DFT results

Calculations on barium interstitial in methylated silica glass (SiCOH) with two methyls per three silicon atoms (charge +1, Fermi level at mid-gap, mean over cells' lowest sites) with DFT-r2SCAN (remark: not checked against measurements; the glass is a bond-switching model) yield a dissolution energy relative to bulk Ba of -0.79 eV and an E_sol vs. isolated Ba atom of -2.80 eV.